DFT results

## Al₂Ru₂Sc (P4/mbm, no. 127)
DFT (r2SCAN) results
heat of formation: -0.65 eV/atom

## HgAuUTe3 (Cmcm)
r²SCAN+rVV10 results
heat of formation: -0.48 eV/atom

## Sr3LaV4O12 (I4/m)
r²SCAN+U results
heat of formation: -3.05 eV/atom

## Mn3Co4Al (I4/mmm)
DFT (r2SCAN) results
heat of formation: -0.23 eV/atom

## Pt₆Sc₂B (R3̄m, no. 166)
DFT (r2SCAN) results
heat of formation: -1.02 eV/atom

## VTaInO₆ (C2/c, no. 15)
r²SCAN+U results
heat of formation: -2.59 eV/atom

## GaCuIrMn (F4̄3m, no. 216)
DFT (r2SCAN) results
heat of formation: -0.34 eV/atom

## Sr2CaWO6 (C2/m)
DFT (r2SCAN) results
heat of formation: -3.05 eV/atom

## 2H-NbLiSe₂
DFT (r2SCAN) results
heat of formation: -1.24 eV/atom

## Ag₆Se₂ClF (R3, no. 146)
DFT (r2SCAN) results
heat of formation: -0.43 eV/atom

## WHf₂Si₂ (P4/mbm, no. 127)
DFT (r2SCAN) results
heat of formation: -0.74 eV/atom

## GaAuTe₂ (Pna2₁, no. 33)
r²SCAN+rVV10 results
heat of formation: -0.22 eV/atom

## Au₂Ag₃Zr₂ (Cmmm, no. 65)
DFT (r2SCAN) results
heat of formation: -0.25 eV/atom

## CaLaSi2 (Pmc21)
DFT (r2SCAN) results
heat of formation: -0.69 eV/atom

## TlK₃Rb₂Br₆ (C2/m, no. 12)
r²SCAN+rVV10 results
heat of formation: -1.80 eV/atom

## CsS2AtO8 (C2/m)
DFT (r2SCAN) results
heat of formation: -1.35 eV/atom

## YBr₂Cl (C2/m, no. 12)
r²SCAN+rVV10 results
heat of formation: -2.31 eV/atom

## Ga₂Ir₄Sr₃ (C2/m, no. 12)
DFT (r2SCAN) results
heat of formation: -0.48 eV/atom

## NbZr₂Te₄ (C2/m, no. 12)
r²SCAN+rVV10 results
heat of formation: -0.86 eV/atom

## La4CNCl2 (P2/m)
DFT (r2SCAN) results
heat of formation: -1.57 eV/atom

## NiZrBN (P4/nmm, no. 129)
DFT (r2SCAN) results
heat of formation: -1.13 eV/atom

## PaNiRbS₃ (Cmcm, no. 63)
DFT (r2SCAN) results
heat of formation: -1.58 eV/atom

## PtRh₂YB (P4/mmm, no. 123)
DFT (r2SCAN) results
heat of formation: -0.90 eV/atom

## Pu₂Cs₂O₇ (C2/m, no. 12)
r²SCAN+U results
heat of formation: -2.56 eV/atom

## ZrSc₂Rb₂S₆ (C2/m, no. 12)
r²SCAN+rVV10 results
heat of formation: -2.01 eV/atom

## DyCoGa5 (P4/mmm)
DFT (r2SCAN) results
heat of formation: -0.46 eV/atom

## InAgNa₂Br₆ (R3, no. 146)
r²SCAN+rVV10 results
heat of formation: -1.19 eV/atom

## HfCa₆O₈ (Fm3̄m, no. 225)
DFT (r2SCAN) results
heat of formation: -3.35 eV/atom

## BiSn₂Pd₈ (C2/m, no. 12)
DFT (r2SCAN) results
heat of formation: -0.39 eV/atom

## Ta₄CS₅ (C2/m, no. 12)
DFT (r2SCAN) results
heat of formation: -1.10 eV/atom

## C₅H₉ClN₆O₂ (P2₁, no. 4)
r²SCAN+rVV10 results
heat of formation: -0.15 eV/atom

## PuBaNa₂Cl₈ (P2/m, no. 10)
r²SCAN+U results
heat of formation: -2.22 eV/atom